{"compound": "β-silver metavanadate", "space_group": "Cm", "system": "fluorine-for-oxygen substitution (F_O), Wyckoff site 2a, x = 0.29, y = 0, z = 0.62", "method": "r2SCAN with HSE06 band edges", "remark": "further charges may be stable", "transition level above valence band (+1/0) [eV]": 1.60, "transition level below conduction band (+1/0) [eV]": 1.25}